First-principles data

DFT (r2SCAN) run on Ba2ZnO3 (Cmcm, #63), spin-unpolarized finished: calculated band gap = 2.28 eV
DFT (r2SCAN) run on ThCuAsSe (P2_1/c, #14) finished: calculated band gap = 0.72 eV